Calculated properties

Calculations on GaZn8Ni6 in R-3, rhombohedral with r2SCAN+rVV10 yield an E_form of -0.1 eV/atom.
With HSE06 hybrid DFT, we obtain for HgGeO3 in R-3c, rhombohedral an E_form of -1.0 eV/atom.
Calculations on Nb4SnAuC2 in C2/m with GGA-PBEsol yield an E_form of -0.6 eV/atom.
Calculations on HfZrTaTe6 in Cm with HSE06+D3(BJ) yield an E_form of -0.8 eV/atom.
With mBEEF, we obtain for Al2Te2Se in I41md, tetragonal an E_form of -0.7 eV/atom.
With GGA-PBEsol, we obtain for K2CuNbSe4 in Fddd an E_form of -0.9 eV/atom.
Calculations on a sheet of MgPbBr4 in P2/m (1 layer) with MACE-MPA-0+D3(BJ) (machine-learned potential) yield an E_form of -1.4 eV/atom.
Calculations on Zr3Ni4Ge2Si2 in Immm with AM05 (remark: doubtful: it includes the strain energy of another functional's geometry) yield an E_form of -0.9 eV/atom.
Calculations on Cr2Ag2SiS6 in C2/m, monoclinic with r2SCAN+rVV10 (remark: not the ground state; doubtful: it includes the strain energy of another functional's geometry) yield an E_form of -0.8 eV/atom.
With HSE06 hybrid DFT, we obtain for InCu2Pd3 in Cmmm, orthorhombic (remark: doubtful: it includes the strain energy of another functional's geometry) an E_form of -0.5 eV/atom.
Calculations on PbLu2Cl2 in R-3m, rhombohedral with r2SCAN+D3(BJ) yield an E_form of -1.5 eV/atom.
With GGA-PBEsol, we obtain for Be2GeSiP4 in I-4, tetragonal an E_form of -0.3 eV/atom.
Calculations on BiSn2Au6 in C2/c, monoclinic with HSE06 hybrid DFT (remark: doubtful: it includes the strain energy of another functional's geometry) yield an E_form of 0.0 eV/atom.
Calculations on HfZrTaTe4Se2 in Cm with r2SCAN+D3(BJ) yield an E_form of -1.0 eV/atom.
With TM, we obtain for KInS in Cmcm (remark: doubtful: it includes the strain energy of another functional's geometry) an E_form of -0.8 eV/atom.
With rev-vdW-DF2, we obtain for Hf4CN3 in P-3m1 (remark: doubtful: it includes the strain energy of another functional's geometry) an E_form of -1.7 eV/atom.